First-principles data

Task: estimate the HISS result for a Si dangling bond (backed by two O and one Si) with added NH2 near the interface of SiO2 on Si(001) (model 2) (distance from interface 1 into the amorphous SiO2: 0.9 Å) (remark: one site in one model; the defect moves or rebonds away from this site; the site was built around H, so may be tight; a lower structure may be missing; its depth differs with its charge; not checked against measurements).
Answer: binding energy (positive if bound) relative to a free NH2 radical, Fermi level at the VBM of Si 2.46 eV, binding energy of NH2 relative to the free radical (positive = bound), Fermi energy at the Si gap centre 3.16 eV and energy to remove the bound NH2 as a free radical, with EF at the CBM of Si 3.87 eV

Q: What does hybrid DFT (HSE06) give for a Si dangling bond (backed by three O) with added NH2 near the interface of SiO2 on Si0.75Ge0.25(110) strained to Si (distance from interface 2 into the amorphous SiO2: 4.3 Å) (remark: one site in one model; the site was built around H, so may be tight; a lower structure may be missing; not checked against measurements)?
A: The NH2 binding energy (positive = bound) vs. the free radical, charge state 0 before and after is 4.92 eV, the ΔEb (positive if bound) relative to a free NH2 radical for EF = E_VBM(Si0.75Ge0.25) is 4.35 eV, the passivation energy relative to a free NH2 radical (positive for binding), mid-gap Fermi level in Si0.75Ge0.25 is 4.80 eV and the NH2 binding energy (positive = bound), free-radical reference, Fermi level at the bottom of the Si0.75Ge0.25 conduction band is 4.92 eV.